DFT results

HSE06 run on Li2TlP [Fm-3m] (remark: doubtful: the gap is so narrow that the bands may be crossed or inverted) finished: calculated band gap = 0.14 eV
PBEsol run on MoCr5 [C2/m, monoclinic] finished: formation energy = 0.06 eV per atom
PBEsol run on Co3InAl2 [P4/mmm, tetragonal] finished: bulk modulus = 177 GPa
HSE06 run on ZnReO3 [R-3, rhombohedral] finished: calculated band gap = 1.25 eV
evGW0@r²SCAN run on AgGaSTe [I212121, orthorhombic] finished: calculated band gap = 1.63 eV
PBEsol run on Cu2GaIn3 [P-4m2, tetragonal] finished: resistivity times mean free path, ρλ (along c) = 9.616 10⁻¹⁶ Ω m²
SevenNet-0 (machine-learned potential) run on sodium hydrosulfide [I4/m, tetragonal], +2.4% biaxial strain parallel to (001) finished: volume = 19.7 Å³ per atom
r2SCAN run on FeCo2Ni5 [P2/m, monoclinic] finished: density = 9.024 g/cm³, mean distance to the nearest neighbour = 2.443 Å, lattice constant a = 4.935 Å, lattice constant b = 3.530 Å, lattice constant c = 5.448 Å, β of the conventional cell = 115.1 °